DFT results

When an In atom (with a share of the trapped electrons; neighbours O at 2.04, 2.10 and 2.10 Å; nearest metal Zn at 2.79 Å; 1.73 Å from the defect) at an O vacancy (charge 0; the missing O was bonded to 2 In and 1 Ga; nearest metals In at 1.7 Å, Ga at 1.7 Å, In at 1.8 Å, Zn at 3.4 Å and In at 3.8 Å) in InGaZnO4 (amorphous, low density, 4.75 g/cm³) is calculated with LAK on r²SCAN geometries (remark: such values missed their lab check, which had only other elements; a learned potential made the glass), the ¹¹⁵In quadrupolar coupling constant C_Q is 230 MHz and the quadrupolar asymmetry is 0.32.
When O at the Σ3 (110) twist grain boundary in bcc Mo (most stable interstitial site, one solute atom per 0.84 nm²) is calculated with r2SCAN (remark: this method missed its lab check), the impurity segregation energy, bulk Mo interstitial site as zero (negative = exothermic segregation) is -1.50 eV.